DFT results

Within DFT (r2SCAN), the (100) surface of Y2Sc3GaN6 in C2/m (6.9 Å film) is found to have a valence band maximum below the vacuum level of 3.02 eV.